Computed values

SiMe3Cl adsorbed on bare WC(0001), ending in W, non-dissociative adsorption, θ = 1.14 nm⁻² | r2SCAN+rVV10 (remark: at best metastable, as a reacted form is lower in r2SCAN+rVV10) | shortest bond from adsorbate Cl to surface W: 2.68 Å | largest change in Si-Cl bond length on adsorption: 0.056 Å